Calculated properties

TASK gives Ga2CdSiAs4 (I-42m) a direction-averaged hole mass m_h (harmonic mean) of 0.179 m₀.
DFT (PBEsol) gives ZrSrP2O8 (C2/m) (remark: doubtful) a direction-averaged hole mass m_h (harmonic mean) of 5.300 m₀.
TASK gives barium aluminum tantalate (Ba2AlTaO6) (Fm-3m) (remark: doubtful) a direction-averaged hole mass m_h (harmonic mean) of 1.248 m₀.
hybrid DFT (HSE06) predicts that BeMg3N2O (P4/mmm) (remark: doubtful) has a direction-averaged hole mass m_h (harmonic mean) of 1.127 m₀.